DFT results

Zn₉CuNi₁₂RbSb₂ (space group P4mm) was studied in DFT (r2SCAN), where its B_0 equals 88 GPa.
fluorite-type PbO₂ was studied in DFT (r2SCAN), where its B_0 equals 162 GPa. In experiments on PbO2 (Fm-3m), the bulk modulus is 181 GPa (CaF2 type).
Within r2SCAN+rVV10, Ba5Ru2O9I2 (space group P63/mmc) is found to have a B_0 of 46 GPa.
Within DFT (r2SCAN), BaLa4Al3Si7 (space group P-6m2) is found to have a B_0 of 73 GPa.
Within DFT (r2SCAN), Cd₂Li₃SbO₆ (space group C2/m) is found to have a B_0 of 90 GPa.
Ti₉Al₂Ni₄O₂₅ (space group P2₁/m) was studied in DFT (r2SCAN), where its B_0 equals 189 GPa.
Cs2(SH)(SeH) (space group P42/m) was studied in r2SCAN+rVV10, where its B_0 equals 17 GPa.
TbRbS₂ (space group R-3m) was studied in DFT (r2SCAN), where its B_0 equals 47 GPa.
LiGdMgN2 (space group P3m1) was studied in DFT (r2SCAN), where its B_0 equals 129 GPa.
Al₄Ge₃O₁₂ (space group P2₁2₁2) was studied in DFT (r2SCAN), where its B_0 equals 175 GPa.
GaAs (space group P31m) was studied in r2SCAN+rVV10, where its B_0 equals 67 GPa. Experimentally, GaAs (cubic, F-43m) has a bulk modulus of 75 GPa.
Within DFT-PBEsol, Zn₂Au₃Y (space group P-3m1) is found to have a B_0 of 113 GPa.
Fe3Al13 (space group R3c) was studied in DFT (r2SCAN), where its B_0 equals 127 GPa.
GaHf₅Ge₃ (space group P6₃/mcm) was studied in DFT (r2SCAN), where its B_0 equals 139 GPa.
Within DFT (r2SCAN), Fe2B (space group Fddd) is found to have a B_0 of 234 GPa. Measurements on Fe2B (I4/mcm) find a bulk modulus of 164 GPa.
W₆PoSe₆S₅ (space group P31m) was studied in r2SCAN+D4, where its B_0 equals 49 GPa.
Mg₂Sr₂As₂S (space group R-3m) was studied in r2SCAN+rVV10, where its B_0 equals 54 GPa.
Ir₂₄Ni₁₁Sb (space group Pmmm) was studied in DFT (r2SCAN), where its B_0 equals 312 GPa.
Within DFT (r2SCAN), KAsTe (space group R-3m) is found to have a B_0 of 13 GPa.
Within r2SCAN+U+rVV10, KNi₂TiO₇As (space group R-3) is found to have a B_0 of 103 GPa.
Within r2SCAN+rVV10, SnCaSe₂ (space group Imma) is found to have a B_0 of 54 GPa.
Within r2SCAN+rVV10, SnCdAg₂SeS₃ (space group Cm) is found to have a B_0 of 57 GPa.
Cu₁₂Ni₄Tb₇CsSi₁₄Sb₂ (space group P4/mmm) was studied in DFT (r2SCAN), where its B_0 equals 90 GPa.
Ta8N9 (space group P63/mcm) was studied in DFT (r2SCAN), where its B_0 equals 328 GPa.
WCo3Ge4 (space group R3) was studied in DFT (r2SCAN), where its B_0 equals 168 GPa.
SrB2S4 (space group Cccm) was studied in DFT (r2SCAN), where its B_0 equals 48 GPa.
Within r2SCAN+rVV10, RbPt2IrSe6 (space group P-31m) is found to have a B_0 of 31 GPa.
PdCu₂₄Sr₇O₃₂ (space group Cmm2) was studied in r2SCAN+U, where its B_0 equals 94 GPa.
Within r2SCAN+rVV10, K2HfGeO5 (space group Cmcm) is found to have a B_0 of 117 GPa.
Within r2SCAN+rVV10, Sn₄Sr₃As₅ (space group P-3m1) is found to have a B_0 of 47 GPa.
FeScSi (space group Pnma) was studied in DFT (r2SCAN), where its B_0 equals 111 GPa.
Hf₂O₂SeS (space group P4mm) was studied in r2SCAN+rVV10, where its B_0 equals 172 GPa.